Simulation summary

We ran PBEsol on AlAsIn2Sb2 (I-4m2) (+3% biaxial strain in the (001) plane) and found that its strain energy is 11.02 meV per atom and its average in-plane normal stress (+ tensile, − compressive) is 1.870 GPa.
When Pb3S2Se3Sn2 (R3m) (-1.5% biaxial strain in the (11-20) plane) is calculated with SevenNet-0 (machine-learned potential), the strain energy is 2.635 meV per atom and the average in-plane normal stress (+ tensile, − compressive) is -1.151 GPa.